First-principles data

Formula & Space group & Theory & Net magnetic moment [μB per atom] \\
\hline
AlGeSe3 & R-3 & rev-vdW-DF2 & 0.00 \\
Ca3PCl3 & Pm-3m & r²SCAN+rVV10 & 0.00 \\
Fe3Co2 & R-3m & r2SCAN & 2.43 \\
SbO2(OH) & Fdd2 & r2SCAN & 0.00 \\
CaCu5-type lanthanum pentanickel & - & r2SCAN & 0.30 \\
Zr6Os7Ga16 & Fm-3m & MS2 & 0.00 \\
bismutocolumbite (bismuth niobate) & - & r2SCAN & 0.00 \\
Cd4Te2SeS & I-4 & r2SCAN & 0.00 \\